Computed values

We ran PBEsol on Zr2W3N5 (I4/mmm) (with the lattice vectors of Zr2Nb3N5) and found that its mean distance to the closest neighbouring atom is 2.173 Å and its mean W-site bond distance (CN = 6) is 2.214 Å.
We ran PBEsol on rhombohedral antimony (R-3m) ((0001)-plane biaxial strain: +2.4%, cell clamped out of plane) and found that its mean distance to the closest neighbouring atom is 2.963 Å, its distance from antimony to the closest atom in its first coordination shell is 2.963 Å and its d_max from Sb to its first coordination shell is 3.361 Å.
We ran r2SCAN on TiSiC2 (P3m1) (with the lattice vectors of HfSiC2) and found that its mean distance to the closest neighbouring atom is 2.008 Å and its mean Ti-site bond distance (CN = 4) is 2.088 Å.
We ran PBEsol on cristobalite-type germanium dioxide (P4_12_12) ((001)-plane biaxial strain: +2.4%, cell clamped out of plane) and found that its mean distance to the closest neighbouring atom is 1.752 Å, its distance from oxygen to the closest atom in its first coordination shell is 1.752 Å and its d_max from O to its first coordination shell is 1.756 Å.
When Sn2HfRuO6 (Fm-3m) (on the lattice of Pb2HfRuO6) is calculated with PBEsol, the mean distance to the closest neighbouring atom is 2.141 Å and the mean Sn-site bond distance (CN = 12) is 2.841 Å.
When cesium magnesium iodide (P6_3/mmc) (with the lattice vectors of CsMnI3) is calculated with r2SCAN, the mean distance to the closest neighbouring atom is 3.162 Å and the mean Mg-site bond distance (CN = 6) is 2.917 Å.
We ran r2SCAN on Ga3SbS4 (I4/mmm) ((001)-plane biaxial strain: -4.5%, cell clamped out of plane) and found that its mean distance to the closest neighbouring atom is 2.589 Å, its distance from sulfur to the closest atom in its first coordination shell is 2.581 Å and its d_max from S to its first coordination shell is 2.777 Å.
We ran PBE on CsW2N6 (Fd-3m) (with the lattice vectors of CsW2O6) and found that its mean distance to the closest neighbouring atom is 2.099 Å and its mean N-site bond distance (CN = 2) is 1.954 Å.
When Sr2AlTaO6 (P4/mmm) (+2% biaxial strain in the (001) plane, other dimensions held) is calculated with PBEsol, the mean distance to the closest neighbouring atom is 2.101 Å, the distance from tantalum to the closest atom in its first coordination shell is 1.959 Å and the d_max from Ta to its first coordination shell is 2.001 Å.
We ran r²SCAN+D3(BJ) on NaGaSeTe (R3m) (on the lattice of InGaSeTe) and found that its mean distance to the closest neighbouring atom is 2.739 Å and its mean Na-site bond distance (CN = 4) is 2.936 Å.
When CdZnSe2 (P6_3mc) (with the lattice vectors of CdZnS2) is calculated with PBE, the mean distance to the closest neighbouring atom is 2.423 Å and the mean Se-site bond distance (CN = 4) is 2.471 Å.
We ran PBE on ScInGaN3 (P3m1) (+2.25% uniaxial strain along [1-100], other dimensions held) and found that its mean distance to the closest neighbouring atom is 2.059 Å, its distance from indium to the closest atom in its first coordination shell is 2.151 Å and its d_max from In to its first coordination shell is 2.205 Å.
We ran PBE on Ti3Pt3GeSi2 (P-6) (+3.38% shear strain between [1-100] and [0001]) and found that its mean distance to the closest neighbouring atom is 2.510 Å, its distance from germanium to the closest atom in its first coordination shell is 2.506 Å and its d_max from Ge to its first coordination shell is 2.787 Å.
When TaNiSi2 (Pmm2) (with the lattice vectors of HfNiSi2) is calculated with PBEsol, the mean distance to the closest neighbouring atom is 2.426 Å and the average first-shell bond length around the Ta site is 2.842 Å.
When W3S5Se (Cm) (+3% biaxial strain in the (001) plane, other dimensions held) is calculated with PBE+D3(BJ), the mean distance to the closest neighbouring atom is 2.442 Å, the distance from sulfur to the closest atom in its first coordination shell is 2.426 Å and the d_max from S to its first coordination shell is 2.434 Å.
When indium monosulfide (R3m) (with the lattice vectors of InSe) is calculated with PBE+D3(BJ), the mean distance to the closest neighbouring atom is 2.575 Å and the mean S-site bond distance (CN = 3) is 2.575 Å.
When Li5AgCl6 (P-3m1) ([1-100] axis strained by -4.5%, remaining dimensions unchanged) is calculated with PBEsol, the mean distance to the closest neighbouring atom is 2.476 Å, the distance from chlorine to the closest atom in its first coordination shell is 2.455 Å and the d_max from Cl to its first coordination shell is 2.709 Å.
When Hf3ZrSe3STe4 (Cm) ([010] axis strained by +1.6%, remaining dimensions unchanged) is calculated with PBE+D3(BJ), the mean distance to the closest neighbouring atom is 2.704 Å, the distance from sulfur to the closest atom in its first coordination shell is 2.516 Å and the d_max from S to its first coordination shell is 2.558 Å.
We ran PBE on Hg3Zn5Se8 (P3m1) (with the lattice vectors of Hg3Zn5S8) and found that its mean distance to the closest neighbouring atom is 2.404 Å and its mean Se-site bond distance (CN = 4) is 2.454 Å.
We ran PBEsol on KMgHBr2 (Pmmm) (with the lattice vectors of RbMgHBr2) and found that its mean distance to the closest neighbouring atom is 2.564 Å and its mean K-site bond distance (CN = 8) is 3.387 Å.
We ran PBE on Ru2CTe (Pmn2_1) ((001)-plane biaxial strain: +1.6%, cell clamped out of plane) and found that its mean distance to the closest neighbouring atom is 2.170 Å, its distance from tellurium to the closest atom in its first coordination shell is 2.680 Å and its d_max from Te to its first coordination shell is 3.093 Å.
We ran PBE on FeCoF4 (Cmmm) ([010] axis strained by -2.4%, remaining dimensions unchanged) and found that its mean distance to the closest neighbouring atom is 2.003 Å, its distance from iron to the closest atom in its first coordination shell is 2.008 Å and its d_max from Fe to its first coordination shell is 2.088 Å.
We ran PBEsol on a freestanding sheet of NdLaI4 and found that its mean distance to the closest neighbouring atom is 3.315 Å, its thickness between the outermost atoms is 3.726 Å, its a-axis lattice constant is 3.869 Å, its b lattice parameter is 7.787 Å and its mean I-site bond distance (CN = 9) is 3.613 Å.
When a freestanding sheet of VFeBr6 (biaxial in-plane strain ε = -1.6%) is calculated with PBEsol (remark: not the ground state), the mean distance to the closest neighbouring atom is 2.485 Å, the thickness between the outermost atoms is 2.884 Å, the distance from bromine to the closest atom in its first coordination shell is 2.481 Å and the d_max from Br to its first coordination shell is 2.514 Å.